formula & system & functional & remark & Al–O bond length, the shortest bond of the Al atom [Å] & Bader charge on Al [e] \\
\hline
Al_Ti substitution in the TiN(001)/amorphous Al$_2$O$_3$/TiN(001) sandwich & outermost electrode layer at interface 1, site coordinated by 5 N + 1 O, 8.6×10¹³ cm⁻² & DFT-r2SCAN & one site in one model & 1.97 & 2.55 \\
Al on N's site in a stack of amorphous HfO2 between TiN(001) electrodes with 5.2 more O per nm² & 0.7 Å from the electrode's outer plane at interface 1, at a site bonded to 1 Hf + 5 Ti, 8.6×10¹³ per cm² & DFT-r2SCAN & one site in one model; the defect moves or rebonds away from this site; includes another atom's leaving its site & 1.74 & 1.99 \\
aluminum substituted for molybdenum in a stack of amorphous Al$_2$O$_3$ sandwiched between Mo(110) electrodes with 6.2 extra oxygen atoms per square nanometer & distance to the outermost electrode plane 1.0 Å, interface 1, neighbours: 6 Mo, 3 O, sheet density 8.9×10¹³ cm⁻² & DFT-r2SCAN & one site in one model & 1.84 & 1.93 \\